| compound | space group | system | theory | remark | result |
|---|---|---|---|---|---|
| amorphous oxide of In and Zn in the atomic ratio 1:1 | - | O atom (neighbours Zn at 1.91 Å (which has 4 O), Zn at 2.00 Å (4 O), Zn at 2.01 Å (4 O), In at 2.13 Å (4 O); 2.89 Å from the defect) at an O vacancy (charge 0; the missing O was bonded to 1 In and 2 Zn; nearest metals Zn at 1.4 Å, Zn at 1.7 Å, In at 1.9 Å, Zn at 3.4 Å and Zn at 3.5 Å), spectral broadening 1 eV, measured ZnO peak used as the energy calibration standard | r2SCAN with half a core hole | not checked against measurements; a learned potential made the glass | O K-edge XANES peak height (absolute cross section, peak 1 of 2) 0.96 Mb; O K-edge XAS peak cross-section (peak 2 of 2) 1.22 Mb |
| amorphous Ga-Zn oxide (Ga:Zn = 2:1) | - | O atom (bonded to 2 Ga and 1 Zn; 3.20 Å from the defect) at an O vacancy (charge +2; the missing O was bonded to 2 Ga and 1 Zn; nearest metals Zn at 2.6 Å, Zn at 3.0 Å, Ga at 3.1 Å, Ga at 3.2 Å and Ga at 3.6 Å) | HSE06 on r2SCAN geometries | such values missed their lab check; a learned potential made the glass | ¹⁷O NMR quadrupolar coupling parameter C_Q 5.89 MHz |
| reaction Ru(chd)(CO)3* → Ru(CO)3* + chd* on Al-terminated RuAl(100) precovered with 1.2 chd per nm² | - | 1.61 nm² cell, chd: 1,3-cyclohexadiene | harmonic transition-state theory on rev-vdW-DF2 | this method missed its lab check on clean surfaces' barriers; a lower path may have been missed; any barrier to entering the layer is left out; DFT didn't follow the whole path; may be too fast, as any rise to the separated fragments isn't counted | log10 of the reactive uptake coefficient at 300 °C, excluding site blocking by the layer -0.2 |
| zircon (ZrSiO4) | - | V_{O}-V_{O}, charge -3, spin 1/2, about C1 symmetry, nucleus: O with 1 Si at 1.61 Å and 2 Zr at 2.18 to 2.42 Å, 3.73 Å from the atom with the most spin | PBEsol on HSE06 geometries | - | ¹⁷O A_iso -4.93 MHz; anisotropic part b of the ¹⁷O hyperfine interaction (A∥ = a_iso + 2b) -0.93 MHz; net unpaired spin inside the atomic Voronoi polyhedron 0.018 electrons |
| HfZrO4 | Pc | C on O's site next to Ti on Hf's site, polar orthorhombic phase, Hf and Zr in alternate (001) planes, charge +1, spin 1/2, on the O site with 2 Hf and 1 Zr at a mean 2.11 Å, about C1 symmetry, nucleus: C with 1 O at 1.38 Å, 1 Ti at 2.02 Å, 1 Hf at 2.29 Å and 2 Zr at 2.59 to 2.94 Å, part of the defect and with the most spin | HSE | this charge is never the stable one | isotropic HFCC for ¹³C 39.0 MHz; anisotropic ¹³C HFC A_aniso (A∥ = A_iso + 2A_aniso) 54.0 MHz; net unpaired spin inside the atomic Voronoi polyhedron 0.612 electrons; s contribution to the site's PAW-sphere spin magnetisation 0.016 electrons; spin-up minus spin-down p occupation in the atom's PAW sphere 0.300 electrons |
| second transition state in the aqueous cleavage of the Si-O bond of Si(OSiH3)3-OH (a cluster model of SiO2) by water (helped by NH4⁺) | - | 3 further explicit waters, etchant at 1 mol/L, associative path; at this point: Si-O breaks and H transfer | ωB97M-V/SMD//B3LYP-D4 | - | Si-O WBO (bond to leaving group) 0.44; IAO charge on the central Si atom 1.86 e; leaving O atom charge (IAO) -0.77 e |
| bare monoclinic-phase ZrO2 (-111) substrate | - | C atom (in C2H6ClSi; bonded to 3 H and Si; one of 2 alike) of reacted SiMe2Cl2 (split into C2H6ClSi (on O and Zr) and Cl (on Zr)), coverage = 0.75/nm2 | HSE06 ΔSCF on r2SCAN+rVV10 geometries | not checked against measurements; other products may be lower | core-level C 1s binding-energy shift (relative to C bonded to 3 H and Si in gaseous SiMe2Cl2) -0.90 eV |
| cubic Y2O3 | Ia-3 | Si on Y's site next to Si on Y's site, charge +2, on the Y site with 6 O at 2.25 to 2.33 Å, atom: Si with 4 O at 1.66 to 1.69 Å, part of the defect | r²SCAN | - | QTAIM atomic charge of Si in the ground state 3.17 e |